DFT results

Within rSCAN, the (10-10) surface of NaSnSb (space group P63mc) (3.7 Å film) is found to have a surface energy of 0.39 J/m2.
Within HSE06+D3(BJ), CsLiBrCl (space group P4/nmm) (remark: doubtful: it includes the strain energy of another functional's geometry) is found to have an energy of mixing from CsLiBr2 and CsLiCl2 in the P4/nmm structure of 10.86 meV/atom.
Within r2SCAN meta-GGA, a neutral C vacancy in Nb3CN2 (space group P-6m2) (24-atom cell) is found to have a mean outward shift of the defect site's first shell of neighbours of 0.035 Å and a largest shift of a host atom of 0.035 Å.
SnGeSi4 (space group Imm2) was studied in PET-MAD-S 1.6 (machine-learned potential), where its formation energy equals 0.06 eV/atom.
Within rev-vdW-DF2, a 2D form of Ge2Bi2Se5 (space group P-3m1) (layer count 2) is found to have an electron affinity of 5.05 eV.
CuInSe2 (space group Pmn21) was studied in PBE+D3(BJ) (remark: doubtful: it includes the strain energy of another functional's geometry), where its formation energy equals -0.33 eV/atom. Measurements on CuInSe2 (I-42d) find a formation enthalpy of -200 kJ/mol.
Within DFT (PBE), Mg3ZnSe4 (space group Cm) is found to have a volume of 26.1 Å³/atom.
The Co_Ni defect (12-fold site) in Ni2Cu3Al5 (space group Cm) (Co doping level: 16.7%) was studied in optB88-vdW, where its density of states within about 0.4 eV of the Fermi level equals 0.320 states/eV per atom.
Within PBE+D3(BJ), a 2D form of In3Se2S (space group Cm) (layer count 2) is found to have a cleavage energy of 0.32 J/m2.
Within DFT-LDA, LiBSe2 (space group P3m1) is found to have a lattice constant a of 3.505 Å, a lattice constant c of 6.462 Å, a density of 4.243 g/cm³, a mean distance to the nearest neighbour of 2.079 Å and a shortest distance between two atoms of 1.892 Å.
The neutral Cu_i defect in Na2PtC2 (space group P-3m1) (30-atom supercell, referenced to the pure elements) was studied in DFT (PBEsol) (remark: doubtful: it includes the strain energy of another functional's geometry), where its formation energy equals 0.58 eV.
Within DFT-LDA, the neutral V_In defect in ZnCdIn4O8 (space group F-43m) (28-atom supercell, referenced to the pure elements) (remark: doubtful: it includes the strain energy of another functional's geometry) is found to have a formation energy of 9.15 eV.
Ge2CO2 (space group I-4m2) was studied in r²SCAN+D3(BJ), where its computed widest gap near the Fermi level equals 1.920 eV and its computed gap between filled and empty levels equals 1.920 eV.
the (010) MgCdZnO3 surface (space group Cm) (thickness t = 10.0 Å) was studied in DFT (PBEsol), where its ionization potential equals 5.71 eV.
Within r²SCAN+D3(BJ), a sheet of WMoS2Se2 (space group Cm) (5 layers) is found to have an ionization potential of 5.20 eV.
ScInN2 (space group Pmmn) was studied in DFT (PBEsol), where its electron effective mass equals 0.81 m_e.